First-principles data

Compound; Symmetry; Theory; Remark; Mean Sn-site bond distance (CN = 6) [angstrom]
PtSnS4; #10; PBE+D3(BJ); -; 2.571
HfZrSn2O8; C2/m; DFT (PBE); -; 2.102
ReSnS4; #10; rev-vdW-DF2; -; 2.630
TiSnSe3Te; #11; rev-vdW-DF2; -; 2.819
SnSe2O6; #14; DFT (PBE); -; 2.086
Sn3NbS4Se4; #6; PBE+D3(BJ); -; 2.813
HfSnTi2O8; P2; DFT (PBE); -; 2.077
Mo2SnWTe8; #156; rev-vdW-DF2; doubtful; 3.139
Sn2NbTe6; #12; DFT (PBEsol); -; 2.998
Sn4SSeTe2; #10; DFT (PBE); -; 3.092
PdSnTe2S2; #10; DFT (r2SCAN); -; 2.819
Sn2S3Se; #6; PBE+D3(BJ); -; 2.616